Computed values

Within LDA, Br at the Se position in W3Se2Te4 [P-6m2, hexagonal] (substituted fraction x = 1/8) (remark: doubtful: it includes the strain energy of another functional's geometry) is found to have a ΔE_sub of 1.1 eV.
Within r2SCAN, Ti substituting for Ta in AlB2-type TaB2 [P6/mmm] (1 in 8) is found to have a ΔE_sub of -1.6 eV.
Within PBEsol, Sn at the Ga position in Mg3Ga [Pmmn, orthorhombic] (substituted fraction x = 1/8) is found to have a ΔE_sub of 0.0 eV.
Within HSE06, Zn at the In position in InAl7As8 [Pmm2, orthorhombic] (substituted fraction x = 1/4) (remark: doubtful: it includes the strain energy of another functional's geometry) is found to have a ΔE_sub of 0.9 eV.
Br substituting for S (next to 4 Mg) in Mg3Cd3S2Se4 [P3m1] (1 in 8) was studied in GAM (remark: doubtful: it includes the strain energy of another functional's geometry), where its ΔE_sub equals 1.1 eV.
Within optB88-vdW, P substituting for As (next to 4 Ga) in In2Ga2BAs5 [I-4m2] (1 in 25) (remark: doubtful: it includes the strain energy of another functional's geometry) is found to have a ΔE_sub of -0.1 eV.
Within HSE06, Sn substituting for Sb (site 3 of 3) in Ga4AlAs2Sb3 [Cm] (1 in 9) is found to have a ΔE_sub of 1.3 eV.
Within r2SCAN+rVV10, Zn at the Mn position in TiMnRuAl [F-43m, cubic] (substituted fraction x = 1/8) (remark: doubtful: it includes the strain energy of another functional's geometry) is found to have a ΔE_sub of -0.1 eV.
Within HSE06, W at the Nb position in ZrNbRuC [P-6m2, hexagonal] (substituted fraction x = 1/8) is found to have a ΔE_sub of 1.0 eV.
Cl at the Se position (site 1 of 3) in Ag3BiSe4 [Pmn2_1, orthorhombic] (substituted fraction x = 1/16) was studied in HSE06 (remark: doubtful: it includes the strain energy of another functional's geometry), where its ΔE_sub equals -1.1 eV.
Within HSE06+D3(BJ), Br at the Se position (site 1 of 4) in HfSeTe [P3m1, trigonal] (substituted fraction x = 1/16) is found to have a ΔE_sub of 0.3 eV.
Se at the P position in Ga3AlP4 [I-42m, tetragonal] (substituted fraction x = 1/16) was studied in HSE06 (remark: doubtful: it includes the strain energy of another functional's geometry), where its ΔE_sub equals 1.0 eV.
Within PBEsol, In at the Zn position in LaZnSi [P6_3/mmc, hexagonal] (substituted fraction x = 1/12) is found to have a ΔE_sub of 0.2 eV.
Sn at the Bi position (site 2 of 2) in SrBi2ZrO6 [R3, rhombohedral] (substituted fraction x = 1/8) was studied in PBEsol, where its ΔE_sub equals 0.5 eV.
Within PBEsol, Zn at the Ru position in Ca2Ru2O7 [I4_1/amd, tetragonal] (substituted fraction x = 1/8) is found to have a ΔE_sub of 1.6 eV.
Within LDA, Ni at the Zn position in kesterite-type Cu2ZnGeTe4 (substituted fraction x = 1/4) (remark: doubtful: it includes the strain energy of another functional's geometry) is found to have a ΔE_sub of 1.0 eV.
Within r2SCAN, Fe at the Rh position in Hf3RhCu2Al3 [P31m, trigonal] (substituted fraction x = 1/6) is found to have a ΔE_sub of 2.2 eV.
Within SG4, Sb at the Bi position (site 3 of 3) in BiTeO4 [P1, triclinic] (substituted fraction x = 1/8) (remark: doubtful: the cell isn't fully relaxed) is found to have a ΔE_sub of -0.1 eV.
Within PBEsol, N substituting for O (site 1 of 3) in Ca2AlTaO6 [P21/c] (1 in 24) is found to have a ΔE_sub of 5.5 eV.
Within PET-OMat-S (machine-learned potential), Hg substituting for Zn in ZrCuSiAs-type LaZnAsO [P4/nmm] (1 in 8) is found to have a ΔE_sub of 1.1 eV.
Ga at the Mn position in MnCrF5 [C2/c, monoclinic] (substituted fraction x = 1/4) was studied in r2SCAN+rVV10 (remark: doubtful: it includes the strain energy of another functional's geometry), where its ΔE_sub equals 2.1 eV.
Ge at the Se position in tetradymite-type Sb2SeTe2 (substituted fraction x = 1/7) was studied in optB88-vdW, where its ΔE_sub equals 1.9 eV.
Within rVV10, Nb at the Zr position in ZrSnSe4 [Pmn2_1, orthorhombic] (substituted fraction x = 1/4) is found to have a ΔE_sub of 1.4 eV.
Within PBEsol, P at the O position in Fe3O4 [I4_1/amd, tetragonal] (substituted fraction x = 1/16) (remark: doubtful) is found to have a ΔE_sub of 3.4 eV.